{"compound": "H2Cd2O3", "space_group": "P-3m1", "system": "free-standing 2D crystal, 1L", "method": "MGGAC", "electron affinity [eV]": 2.35}
{"compound": "Cd2HgSSe2", "space_group": "Cmc21", "system": "(010) surface, 11.0 Å film", "method": "TASK", "electron affinity [eV]": 3.95}
{"compound": "In2MnZr2S6", "space_group": "C2/m", "system": "(010) surface plane, 10.9 Å thick film", "method": "DFT (PBEsol)", "remark": "not the ground state", "electron affinity [eV]": 4.67}
{"compound": "ordered In0.5Ga0.5Sb", "space_group": "Pmc21", "system": "(110) surface plane, 11.6 Å thick film", "method": "MS0", "electron affinity [eV]": 3.97}
{"compound": "PtS2", "space_group": "Pbca", "system": "free-standing 2D crystal, number of layers: 4", "method": "TPSS", "electron affinity [eV]": 3.87}
{"compound": "AgBiOSe", "space_group": "P4/nmm", "system": "(101) surface, 11.0 Å film", "method": "N12", "electron affinity [eV]": 4.25}
{"compound": "HfTiS2Se2", "space_group": "Pm", "system": "sheet, 2 layers", "method": "rMS-RPBEl", "electron affinity [eV]": 5.35}
{"compound": "WMoS3Se", "system": "neutral S vacancy (site 3 of 3) in a sheet, 36-atom cell", "method": "r2SCAN+SOC", "remark": "doubtful", "electron affinity [eV]": 4.74}